formula  symmetry  case  functional  surface energy σ [J m⁻²]
PtNiGe2(010)  P2_1/m  3.6 Å thick layer  PBEsol  1.21